Calculated properties

Compound & Space group & System & Method & Remark & Result \\
\hline
Hf$_{2}$SnGeO$_{8}$ & Pmmm, no. 47 & neutral hafnium vacancy (VHf) (site 2 of 3), 24-atom cell, μ$_{i}$ = μ$_{i}$(pure element) & MACE-MPA-0 (machine-learned potential) & - & E$_{f}$ 16.32 eV \\
In$_{2}$MnZr$_{2}$S$_{6}$ & C2/m, no. 12 & - & r²SCAN+rVV10 & not the ground state & magnetic moment 0.45 Bohr magnetons per atom \\
HfTiAg$_{2}$(110) surface & P4mm, no. 99 & 7.1 Å slab & r²SCAN+SOC & - & near-Fermi-level density of states (DOS, window half-width ≈ 0.2 eV) 1.011 states/eV per atom \\
LaNi$_{2}$Ga(11$\bar{2}$0) surface & R$\bar{3}$m, no. 166 & 12.4 Å slab & HSE & - & workfunction 3.46 eV \\
Ga3Al2N4P & Cm & neutral P-on-Ga antisite (site 3 of 3), 30-atom cell, from the pure elements & DFT-LDA & doubtful: it includes the strain energy of another functional's geometry & E$_{f}$ 2.47 eV \\
MnCu$_{3}$Al$_{4}$(110) surface & P4/mmm, no. 123 & 6.2 Å slab & GGA-PBEsol & - & near-Fermi-level density of states (DOS, window half-width ≈ 0.2 eV) 0.350 states/eV per atom; spin polarization near the Fermi level -23.01 %; highest spin moment of any atom 2.854 μ_B \\
tantalum disilicide (TaSi$_{2}$) & P3$_{1}$12, no. 151 & tantalum-site silver (AgTa), substituted fraction x = 1/9 & r²SCAN-L & - & substitution energy 3.98 eV \\
FrCuO(100) surface & Cmcm, no. 63 & 12.2 Å slab & r²SCAN & - & specific surface energy 0.22 J m-2 \\